Computed values

Q: What does N12 give for the (101) surface of La2Hf2O5Se2 in I4/mmm (8.0 Å film)?
A: The calculated Eg^dir is 1.527 eV.

Task: estimate the r²SCAN result for Cs1 N1 O3 Os1 in Pnma, orthorhombic.
Answer: calculated Eg^dir 3.412 eV

Task: estimate the GGA-PBEsol result for Lu1 O2 in C2/m, monoclinic.
Answer: calculated Eg^dir 3.674 eV

Task: estimate the HSE06 result for Cu1 O3 Y1 in Pbcm, orthorhombic.
Answer: calculated Eg^dir 2.922 eV

Q: What does HSE06 give for Cu2 Sn1 Te3 (010) in Imm2, orthorhombic (12.9 Å film) (remark: doubtful)?
A: The calculated Eg^dir is 0.536 eV.

Task: estimate the r²SCAN result for Ca2 Hf3 O8 (100) in C2/m, monoclinic (10.5 Å film) (remark: doubtful: two programs disagree under PBEsol).
Answer: calculated Eg^dir 4.173 eV

Q: What does HSE06 give for Al2 Ca3 O6 (101) in I4/mmm, tetragonal (7.2 Å film)?
A: The calculated Eg^dir is 4.812 eV.

Q: What does r²SCAN give for As2 Ga3 In2 N3 (010) in Cm, monoclinic (3.6 Å film)?
A: The calculated Eg^dir is 2.075 eV.

Task: estimate the rVV10 result for Mg1 Pb1 Se2 (100) in C2/m, monoclinic (10.1 Å film) (remark: doubtful: the gap is so narrow that the bands may be crossed or inverted).
Answer: calculated Eg^dir 0.579 eV

Q: What does HISS give for Ag1 Ga1 O1 S1 in P21/c, monoclinic?
A: The calculated Eg^dir is 2.381 eV.

Q: What does HSE06 give for the (11-20) surface of InAlAs2 in P3m1 (12.4 Å film)?
A: The calculated Eg^dir is 1.853 eV.

Q: What does HISS give for Fe1 P1 Se1 in P21/c, monoclinic?
A: The calculated Eg^dir is 1.313 eV.

Task: estimate the r²SCAN result for Cd2 Hg3 S2 Te3 (11-20) in R3m, rhombohedral (8.8 Å film).
Answer: calculated Eg^dir 1.238 eV

Q: What does HSE06 give for Cd3 Hg2 S4 Se1 in I-4m2, tetragonal?
A: The calculated Eg^dir is 1.007 eV.

Q: What does HSE06 give for F1 In1 O3 Se1 in P-1, triclinic?
A: The calculated Eg^dir is 5.303 eV.

Q: What does HSE06 give for O6 Sr1 Ta2 (11-20) in P-31m, trigonal (7.9 Å film)?
A: The calculated Eg^dir is 5.914 eV.
Measurements on bulk O6 Sr1 Ta2 (orthorhombic, Pnma) find a band gap of 4.4 eV.

Task: estimate the TASK result for Mo1 O4 Sr1 (100) in Cmcm, orthorhombic (11.4 Å film).
Answer: calculated Eg^dir 5.104 eV

Q: What does HSE12s give for a film, in (100) orientation, of In4 N5 Sc1 (about 7 Å thick ({310} on the underlying cubic axes), with Y for the outermost In)?
A: The calculated Eg^dir is 1.716 eV.

Task: estimate the TASK result for the (100) surface of Ge2STe in P21/m (5.8 Å film) (remark: doubtful: the cell's symmetry or starting geometry may have kept it from a lower structure).
Answer: calculated Eg^dir 1.468 eV

Q: What does HSE06 give for the (001) surface of RbAu2PSe4 in I222 (13.1 Å film)?
A: The calculated Eg^dir is 2.592 eV.

Q: What does GGA-PBEsol give for the (11-20) surface of LaTlSSe in R3m (8.6 Å film)?
A: The calculated Eg^dir is 1.993 eV.

Q: What does LDA give for a film, in (11-20) orientation, of In4 N1 P3 (about 10 Å thick, with As for the outermost P)?
A: The calculated Eg^dir is 0.521 eV.

Q: What does r²SCAN give for Li1 Na1 Se2 Zn1 (110) in C2/m, monoclinic (7.6 Å film)?
A: The calculated Eg^dir is 2.830 eV.

Task: estimate the r²SCAN+D3(BJ) result for a nanosheet of Bi1 Sb1 Se1 Te2 in R-3m, rhombohedral (3 layers).
Answer: calculated Eg^dir 0.573 eV

Q: What does GGA-PBEsol give for the (11-20) surface of MgPbSSe in P-6m2 (6.0 Å film)?
A: The calculated Eg^dir is 0.482 eV.

Task: estimate the HISS result for the (010) surface of Hg3Zn2SeTe4 in Imm2 (8.9 Å film).
Answer: calculated Eg^dir 1.732 eV

Q: What does GGA-PBEsol give for Co1 Cs3 H6 (110) in Fm-3m, cubic (9.3 Å film)?
A: The calculated Eg^dir is 0.815 eV.

Q: What does MVS give for Bi1 Li1 Sr1 (100) in Pnma, orthorhombic (8.1 Å film) (remark: doubtful: the cells may differ in a second way, such as a distortion that only some of them made, so their differences needn't come from the stated change)?
A: The calculated Eg^dir is 1.252 eV.

Task: estimate the HSE06 result for LaAuS2 in Pmma.
Answer: calculated Eg^dir 1.282 eV

Task: estimate the HSE06 result for the (100) surface of Ba2GaSnAs in P21/m (22.6 Å film).
Answer: calculated Eg^dir 0.612 eV

Task: estimate the HISS+SOC result for Au1 Si1 Y1 (11-20) in P63mc, hexagonal (4.3 Å film).
Answer: calculated Eg^dir 0.919 eV

Task: estimate the LDA (VWN) result for Br3 Cs1 Pd1 (110) in C2/c, monoclinic (6.3 Å film).
Answer: calculated Eg^dir 1.006 eV